| Crystal | Symmetry | Functional | Result |
|---|---|---|---|
| CdHgTe2 | Pmm2 | DFT (PBEsol) | formation energy per atom -0.26 eV/atom |
| TaCo$_2$Ga | I4/mmm | PBEsol+DMFT | largest long-lived d-shell local moment in the paramagnetic state 0.486 μB; highest instantaneous on-site magnetic moment of the d electrons 1.462 μB; quasiparticle mass enhancement 1.860 |